Q: What does r2SCAN ΔSCF on r2SCAN+rVV10 geometries give for a surface Al atom (bonded to 3 O, and to F of the adsorbate; 0.5 Å above the adsorbate-free surface's top heavy atom; one of 2 alike) beside reacted SiF2 (split into Si (on O) and 2 × F (on Al)) on bare α-Al2O3(0001) (coverage 0.73 per nm²) (remark: its lab check passed, but had no case like this; its calibration, in a metal, may not carry over; other products may be lower)?
A: The core-level Al 2p3/2 binding energy (from the vacuum level of the adsorbate-free surface, calibrated to one measured line) is 78.28 eV.